Calculated properties

The (110) surface of LiTaCoGa (F-43m) (6.2 Å film) was studied in r2SCAN, where its mean distance to the nearest neighbour equals 2.451 Å, its distance between the film's outermost nuclei equals 6.660 Å and its shortest distance between two atoms equals 2.366 Å.